Calculated properties

1. ZrMn2O6 (P-31m, no. 162), at 7.5 GPa: r2SCAN+rVV10 (remark: not the ground state) maximum site-projected spin moment 2.576 Bohr magnetons
2. Co2GeS4 (I-42m, no. 121), cell parameters taken from Mn2GeS4: vdW-DF-cx maximum site-projected spin moment 1.558 Bohr magnetons
3. La2CrMoO8 (C2, no. 5), [001] axis strained uniaxially by +2%: DFT (PBEsol) maximum site-projected spin moment 1.425 Bohr magnetons, strain energy 0.415 meV per atom
4. NaCeS2 (R-3m, no. 166): LDA+SOC maximum site-projected spin moment 0.852 Bohr magnetons, highest atom-resolved orbital moment m_L in absolute value 0.928 Bohr magnetons